First-principles data

HSE06 predicts that Sn2CN4 (space group Aea2) (+2.4% uniaxial strain along [001], other dimensions held) has a calculated bandgap of 2.81 eV.